Calculated properties

According to DFT-HSE06, a near-interface C dangling bond with three Si back-bonds at SiO₂ on both polar faces of 4H-SiC, in model 2 (interface 2 (SiO₂ on the carbon face, (0001̄), of 4H-SiC), 1.0 Å into the 4H-SiC) (remark: one site in one model; this method missed its lab check) has a C1̄3 Fermi-contact coupling constant of the atom with the highest spin density, charge state 0 of 102.7 MHz.
At the DFT-HSE06 level, C_O-F complex near the a-Al₂O₃/a-InGaZnO₄ interface (at a depth of 6.3 Å in amorphous InGaZnO₄ from interface 2) (remark: one site in one model; this method missed its lab check) shows a C1̄3 Fermi-contact coupling constant of the atom with the highest spin density, charge state +4 of 515.7 MHz.
According to DFT-HSE06, C on O's site with added H near the interface of amorphous SiO2 on amorphous InGaZnO4 (model 2) (1.7 Å into the amorphous SiO2 from interface 1) (remark: one site in one model; this method missed its lab check) has a C1̄3 Fermi-contact coupling constant of the atom with the highest spin density, charge state 0 of 67.2 MHz.